Compound; Space group; System; Theory; Remark; Initial-state O 1s binding-energy shift from the perfect crystal (one atom 4.7 Å from the defect's centre) [eV]; Initial-state O 1s binding-energy shift from the perfect crystal (one atom 4.9 Å from the defect's centre) [eV]; Initial-state O 1s binding-energy shift from the perfect crystal (one atom 5.0 Å from the defect's centre) [eV]; Initial-state Si 2p binding-energy shift from the perfect crystal (one atom 5.8 Å from the defect's centre, the lower in value of 2 sorts there) [eV]; Initial-state Si 2p binding-energy shift from the perfect crystal (one atom 5.8 Å from the defect's centre, the higher in value of 2 sorts there) [eV]; Initial-state O 1s binding-energy shift from the perfect crystal (one atom 7.2 Å from the defect's centre) [eV]
quartz (SiO2); P3_221; defect pair of the oxygen vacancy and a hafnium dopant on a silicon site, charge state +2; r²SCAN; "such values missed their lab check; an unsure alignment"; 3.82; 2.25; 2.40; 2.09; 2.21; 1.87